compound  symmetry  case  method  remark  result  experimental value
La2YLuO6  P3m1  -3% biaxial strain in the (0001) plane  DFT-LDA  -  calculated band gap 3.26 eV  -
ZrGe2O6  C222  -  rigid-ion Morse (force field)  -  mean atomic volume 20.2 Å^3/atom  -
In3GaN4  Pc  -  r2SCAN meta-GGA  -  volumetric mass density 6.737 g/cc; mean nearest-neighbour distance 2.053 angstrom; cell length a 5.595 angstrom; length of lattice vector b 6.936 angstrom; cell parameter along the c axis 5.973 angstrom; conventional unit cell angle β 90.03 °  -
2H-WTe2  P63/mmc  -  DFT-LDA  -  mean atomic volume 24.1 Å^3/atom  -
SnGeSi6  R3m  biaxially strained by +3.6% in the (0001) plane  GFN1-xTB (tight binding)  -  energy difference ΔE with respect to the unstrained lattice 27.43 meV/atom; average in-plane stress (tensile positive) 5.018 GPa  -
WHfN2  P-6m2  -  WC  -  electronic DOS in a window of about ±0.2 eV centered on the Fermi energy 0.183 states/eV per atom; average Fermi velocity 2.764 10⁵ m/s  -
TiCo2MnO6  R3  -  PET-OMat-S (machine-learned potential)  -  modulus of rigidity (Hill average) 66.93 GPa; Young's modulus E in the Hill approximation 176.8 GPa; C11 288.0 GPa; C12 132.6 GPa; C13 106.4 GPa; C33 229.8 GPa  -
RuTiBa2O6  P4/mmm  -  SevenNet-l3i5 (machine-learned potential)  -  softest optical mode frequency at q = 0 (negative if unstable) -212.4 cm-1  -
HfZrNi2Sn2  R3m  -1% uniaxial strain along [0001]  DFT (PBE)  -  electron effective mass 0.50 mₑ  -
Zn4S3Se  P3m1  -1% uniaxial strain along [0001]  PET-MAD-S 1.6 (machine-learned potential)  -  energy difference ΔE with respect to the unstrained lattice 0.705 meV/atom; σ (uniaxial, tension positive) -1.136 GPa  -
Mg2MnAs2O8  P21/c  -  r2SCAN meta-GGA  -  largest atomic spin magnetic moment 4.570 Bohr magnetons  -
VMo2WS8  P3m1  biaxially strained by +3% in the (0001) plane  PBE+D3(BJ)  -  cell length a 3.242 angstrom; cell parameter along the c axis 23.68 angstrom; volumetric mass density 5.263 g/cc; mean nearest-neighbour distance 2.409 angstrom; minimum first-shell coordination distance d_min of W 2.425 angstrom; maximum distance from W to its first-shell neighbors 2.426 angstrom  -
Na2SrV4O12  P4/nbm  +3% uniaxial strain along [110], other dimensions held  DFT (PBEsol)  -  mean nearest-neighbour distance 1.816 angstrom; minimum first-shell coordination distance d_min of V 1.651 angstrom; maximum distance from V to its first-shell neighbors 1.803 angstrom  -
SrKCO3F  P-6m2  uniaxially strained by +4.5% along [0001]  CHGNet 0.3.0 (machine-learned potential)  -  energy difference ΔE with respect to the unstrained lattice 6.901 meV/atom; σ (uniaxial, tension positive) 2.737 GPa  -
GeSi3O8  P2/m  -1% biaxial strain in the (001) plane  DFT-LDA  -  electron effective mass 0.48 mₑ  -
WTa  Cmmm  +2.4% (001) biaxial strain, out-of-plane dimension fixed  PET-OMat-S (machine-learned potential)  -  softest optical mode frequency at q = 0 (negative if unstable) 127.9 cm-1  -
VHf2N3  P2/m  biaxially strained by -2.4% in the (001) plane  MACE-MPA-0 (machine-learned potential)  -  mean atomic volume 10.6 Å^3/atom  -
Al2InP3  P3m1  uniaxially strained by +1% along [1-100]  AM05  -  energy difference ΔE with respect to the unstrained lattice 0.756 meV/atom; σ (uniaxial, tension positive) 1.090 GPa  -
magnesium plumbide  Fm-3m  at 2 GPa  GW (G0W0@PBE)  -  calculated lowest direct band-gap energy E_dir 1.002 eV  -
bismuth telluride  R-3m  +2% (0001) biaxial strain, out-of-plane dimension fixed  HSE03  -  calculated lowest direct band-gap energy E_dir 0.424 eV  unstrained Bi2Te3 (R-3m): smallest direct gap = 0.18 eV
HgSnSeTe  -  2D sheet  DFT-LDA  doubtful  E_vac − E_VBM 4.67 eV  -
tetragonal lead titanate  P4mm  biaxially strained by +2% in the (001) plane  PET-OMat-S (machine-learned potential)  -  energy difference ΔE with respect to the unstrained lattice 5.208 meV/atom; average in-plane stress (tensile positive) 2.719 GPa  -
MgEuNdP3  Pnma  -  PBE+U  -  cell length a 7.520 angstrom; length of lattice vector b 4.305 angstrom; cell parameter along the c axis 17.49 angstrom  -
Ga2Al4AsPSb4  P3m1  -  DFT (PBE)  -  cell length a 4.259 angstrom; cell parameter along the c axis 20.89 angstrom; volumetric mass density 4.251 g/cc; mean nearest-neighbour distance 2.562 angstrom  -
Zn2TlNaF6  Pmm2  -  SevenNet-0 (machine-learned potential)  -  softest optical mode frequency at q = 0 (negative if unstable) 59.10 cm-1  -
GaYPbO4  I4mm  -  r2SCAN meta-GGA  doubtful: it includes the strain energy of another functional's geometry  formation energy -2.33 eV/atom  -
rhombohedral bismuth  -  -  DFT (PBE)  doubtful  electronic DOS in a window of about ±0.4 eV centered on the Fermi energy 0.161 states/eV per atom  -
In3Au3Ti2  Amm2  -  DFT (PBEsol)  -  cell length a 4.723 angstrom; length of lattice vector b 6.112 angstrom; cell parameter along the c axis 10.14 angstrom; volumetric mass density 11.70 g/cc; mean nearest-neighbour distance 2.843 angstrom; minimum first-shell coordination distance d_min of In 2.872 angstrom  -
Ti3SrBa2O9  P4/mmm  uniaxially strained by +0.5% along [001]  HSE06 hybrid DFT  -  calculated band gap 3.13 eV  -
cubic perovskite FeBaO3  -  ferromagnetic (001) sheets with alternating magnetization  BLYP  -  electronic DOS in a window of about ±0.4 eV centered on the Fermi energy 0.273 states/eV per atom; largest atomic spin magnetic moment 3.110 Bohr magnetons; ΔE relative to the FM-initialized calculation 48.21 meV per Fe atom  -
Na6SbAsO8  P23  -  DFT-LDA  -  electron effective mass 0.43 mₑ  -
AlLiZn  P4mm  -  DFT (PBEsol)  -  volumetric mass density 3.302 g/cc; mean nearest-neighbour distance 2.737 angstrom; cell length a 2.751 angstrom; cell parameter along the c axis 6.599 angstrom; mean bond length between the Li site and its 9 nearest neighbours 2.747 angstrom  -